Computed values

Bi<sub>2</sub>In<sub>6</sub>Ni (space group P-62m); HSE (remark: doubtful); density of states within about 0.2 eV of the Fermi level: 0.345 states/eV per atom
HfY<sub>2</sub>P<sub>3</sub> (110) (space group I4/mmm), 13.6 Å film; r²SCAN; density of states within about 0.2 eV of the Fermi level: 0.260 states/eV per atom
GaPdLa<sub>2</sub> (110) (space group P4/mmm), 10.3 Å film; r²SCAN (remark: doubtful); density of states within about 0.2 eV of the Fermi level: 0.701 states/eV per atom
TiZr<sub>2</sub>N (space group P6<sub>3</sub>/mmc); r²SCAN+D3(BJ); density of states within about 0.2 eV of the Fermi level: 0.767 states/eV per atom
PdCoRh<sub>2</sub>Sc<sub>4</sub> (10-10) (space group R-3m), 6.5 Å film; r²SCAN; density of states within about 0.2 eV of the Fermi level: 0.615 states/eV per atom
Zn<sub>4</sub>Cu<sub>4</sub>Hf (100) (space group I4/mmm), 16.8 Å film; r²SCAN; density of states within about 0.2 eV of the Fermi level: 0.341 states/eV per atom
FeHfB<sub>4</sub> (010) (space group Cmmm), 9.0 Å film; DFT-LDA; density of states within about 0.2 eV of the Fermi level: 0.375 states/eV per atom
Sn2MnTe4 (space group C2/m); GGA-PBEsol; density of states within about 0.2 eV of the Fermi level: 0.415 states/eV per atom; spin polarisation near the Fermi level: 25.21 %; shear modulus (Hill average): 11.03 GPa; Young's modulus (Hill average): 30.11 GPa; largest spin moment on one atom: 3.639 μB; Poisson's ratio (Hill average): 0.365
Pd<sub>2</sub>P (space group Fm-3m); rev-vdW-DF2; density of states within about 0.2 eV of the Fermi level: 0.695 states/eV per atom; mean Fermi velocity: 5.589 10⁵ m/s
Ti<sub>3</sub>HfC<sub>2</sub>N<sub>2</sub> (space group R3m); HSE12; density of states within about 0.2 eV of the Fermi level: 0.234 states/eV per atom
Mo<sub>2</sub>Ti<sub>3</sub> (0001) (space group R-3m), 13.7 Å film; WC; density of states within about 0.2 eV of the Fermi level: 1.270 states/eV per atom
Ru5AuGa6 (space group Immm), (001) surface, 6.4 Å film; HSE (remark: doubtful); density of states within about 0.2 eV of the Fermi level: 0.454 states/eV per atom
AlCu<sub>2</sub> (001) (space group I4<sub>1</sub>/amd), 16.7 Å film; r²SCAN+D3(BJ)-ATM; density of states within about 0.2 eV of the Fermi level: 0.261 states/eV per atom
Cu2PSe4 (space group I-42m); r²SCAN; density of states within about 0.2 eV of the Fermi level: 0.843 states/eV per atom
Ba<sub>4</sub>TeI<sub>4</sub> (space group C2/m); BEEF-vdW; density of states within about 0.2 eV of the Fermi level: 0.426 states/eV per atom
AlCuPt (space group F-43m); optB88-vdW; density of states within about 0.2 eV of the Fermi level: 0.354 states/eV per atom; mean Fermi velocity: 8.681 10⁵ m/s
Ni<sub>2</sub>Co<sub>6</sub>Fe, (001)-oriented film, about 10 Å thick (on the ordered crystal's own axes), with Pd for the outermost Co; GGA-PBEsol; density of states within about 0.2 eV of the Fermi level: 1.196 states/eV per atom; spin polarisation near the Fermi level: -68.31 %; largest spin moment on one atom: 2.745 μB
RaRhF6 (space group R-3m); r²SCAN (remark: doubtful: the run may have ended in a false, metastable or unconverged electronic or spin state); density of states within about 0.2 eV of the Fermi level: 0.699 states/eV per atom; spin polarisation near the Fermi level: -99.96 %
ULi<sub>2</sub>N<sub>2</sub> (11-20) (space group P-3m1), 6.9 Å film; PBEsol+D4; density of states within about 0.2 eV of the Fermi level: 0.852 states/eV per atom; spin polarisation near the Fermi level: 83.99 %; largest spin moment on one atom: 1.289 μB
Hf6Sn2Ge, (10-10) film, about 13 Å thick (on the ordered crystal's own axes); SCAN+rVV10; density of states within about 0.2 eV of the Fermi level: 0.763 states/eV per atom
Pd<sub>6</sub>Pt<sub>2</sub>Nb (001) (space group C2/m), 17.7 Å film; GGA-PBEsol; density of states within about 0.2 eV of the Fermi level: 0.907 states/eV per atom
SnZrS<sub>2</sub>Te<sub>2</sub> (space group Pm); r²SCAN; density of states within about 0.2 eV of the Fermi level: 0.256 states/eV per atom
ZnAgAu<sub>2</sub> (space group R-3m); DFT-LDA; density of states within about 0.2 eV of the Fermi level: 0.251 states/eV per atom; mean Fermi velocity: 11.81 10⁵ m/s
LaPtPdGa2 (space group P4/nmm), (100) surface, 4.3 Å film; HSE12s (remark: doubtful); density of states within about 0.2 eV of the Fermi level: 0.464 states/eV per atom
Sn<sub>2</sub>RuLa<sub>5</sub> (010) (space group Pbam), 6.2 Å film; GGA-PBEsol; density of states within about 0.2 eV of the Fermi level: 0.911 states/eV per atom
Zr8N2O (space group C2/m), (010) surface, 11.5 Å film; HSE12s; density of states within about 0.2 eV of the Fermi level: 0.562 states/eV per atom
Al<sub>2</sub>CuSc<sub>3</sub>, (101)-oriented film, about 12 Å thick ({310} on the underlying cubic axes); HSE; density of states within about 0.2 eV of the Fermi level: 0.386 states/eV per atom
RuB2 (space group Pmmn), (100) surface, 5.7 Å film; r²SCAN+rVV10; density of states within about 0.2 eV of the Fermi level: 0.333 states/eV per atom
AlV<sub>8</sub>Ge<sub>2</sub> (110) (space group C2/m), 7.9 Å film; HISS; density of states within about 0.2 eV of the Fermi level: 0.446 states/eV per atom
Pt<sub>6</sub>Cr<sub>2</sub>B (111) (space group Fm-3m), 4.6 Å film; optB86b-vdW+SOC (remark: doubtful); density of states within about 0.2 eV of the Fermi level: 1.101 states/eV per atom
Hf<sub>2</sub>S<sub>3</sub> (space group R-3); r²SCAN; density of states within about 0.2 eV of the Fermi level: 0.346 states/eV per atom
RhCr (110) (space group P4/mmm), 5.5 Å film; HISS; density of states within about 0.2 eV of the Fermi level: 0.434 states/eV per atom; spin polarisation near the Fermi level: 57.33 %; largest spin moment on one atom: 3.952 μB